Simulation summary

V2CuPd5 (I4/mmm) by PBEsol -> formation energy -0.21 eV/atom
TaW2MoP4 (P-6m2) by WC (remark: doubtful: it includes the strain energy of another functional's geometry) -> formation energy -0.67 eV/atom
LaLuInF7 (Amm2) by PBEsol -> formation energy -3.52 eV/atom
Zn6S5Se (R3m) by PBEsol -> formation energy -0.80 eV/atom
ordered PbSe0.5S1.5 (Fmm2) by LDA -> formation energy -0.45 eV/atom
TiNiC (P-62m) by r²SCAN+rVV10 -> formation energy -0.48 eV/atom
Cd4ZnSeTe4 (I-4m2) by vdW-DF3-opt1 (remark: doubtful: it includes the strain energy of another functional's geometry) -> formation energy -0.39 eV/atom
TaNbAs2P2 (P-1) by HSE06 -> formation energy -0.72 eV/atom
Fr2Cs3HBr4 (Cm) by r²SCAN+D4 -> formation energy -1.73 eV/atom
Au2Te2Se (C2/m) by AM05 -> formation energy -0.02 eV/atom
Ti2WAl9 (Fmmm) by HSE06 (remark: doubtful: it includes the strain energy of another functional's geometry) -> formation energy -0.38 eV/atom
HfGe (Pnma) by LDA (remark: doubtful: it includes the strain energy of another functional's geometry) -> formation energy -0.73 eV/atom
NaCaAs (F-43m) by MS0 -> formation energy -0.93 eV/atom
Ba2Ag2SeTeF2 (P4mm) by r2SCAN -> formation energy -2.23 eV/atom
NiPd3Si8 (Pm-3m) by SevenNet-0 (machine-learned potential) -> formation energy -0.29 eV/atom
SrMgIn3 (I-4m2) by PBEsol -> formation energy -0.35 eV/atom
ordered GaAs0.6Sb0.4 (R3m) by r²SCAN+D3(BJ)+SOC -> formation energy -0.31 eV/atom
NiTiAl2 (P3m1) by SevenNet-l3i5 (machine-learned potential) -> formation energy -0.23 eV/atom
Ba2GaO3Cl (P4/nmm) by r2SCAN -> formation energy -2.66 eV/atom
Ba2SrMg2Bi4 (C2/m) by GAM (remark: doubtful: it relaxed to a cell whose proportions differ from the given one's by over 8%) -> formation energy -0.38 eV/atom
Ag2CdSnTe4 (I-42m) by HSE06 -> formation energy -0.32 eV/atom
PtNi5 (P4/mmm) by PBEsol -> formation energy 0.01 eV/atom
BaLa2SnO6 (R3) by LDA -> formation energy -3.09 eV/atom
Heusler TiPd2Sn (Fm-3m) by PBEsol+D3(BJ)-ATM -> formation energy -0.69 eV/atom
Ag5Cu (P4/mmm) by PET-OMat-S (machine-learned potential) -> formation energy 0.04 eV/atom
La4RuAu (Cmmm) by mBEEF (remark: doubtful: it includes the strain energy of another functional's geometry) -> formation energy -0.45 eV/atom
ZnZrO3 (R-3) by vdW-DF-cx (remark: doubtful: it includes the strain energy of another functional's geometry) -> formation energy -2.86 eV/atom
K2InGaS4 (I-4) by optB88-vdW (remark: doubtful: it includes the strain energy of another functional's geometry) -> formation energy -1.13 eV/atom
Al2B4N3P3 (C222) by PBEsol -> formation energy -0.46 eV/atom
AlB3P2Sb2 (Cmm2) by HSE06 (remark: doubtful: it includes the strain energy of another functional's geometry) -> formation energy 0.15 eV/atom
CdHe2HfF6 (Fm-3m) by SevenNet-l3i5 (machine-learned potential) -> formation energy -2.58 eV/atom
GaAl2Sb3 (C2221) by PBEsol -> formation energy -0.11 eV/atom